| compound | space group | case | functional | remark | result | lab value |
|---|---|---|---|---|---|---|
| ordered PbCdS0.5Te1.5 | C2/m | - | DFT (LDA) | doubtful: it includes the strain energy of another functional's geometry | E_form -0.33 eV per atom | - |
| Pd5V | Cmmm | (100) plane strained biaxially by -1.6% | DFT (LDA) | - | calculated band-gap energy 0.00 eV | - |
| MnTe2 | R-3m | - | DFT (LDA) | - | DOS within ~0.2 eV of EF 0.702 states/eV per atom; spin polarization around the Fermi energy 4.16 %; largest atomic spin magnetic moment 3.154 Bohr magnetons | MnTe2 (pyrite, Pa-3): ordered moment = 5 μB (for Mn) |
| C3Sr2 | Pnnm | - | DD-PBE0 | - | calculated band-gap energy 2.24 eV | - |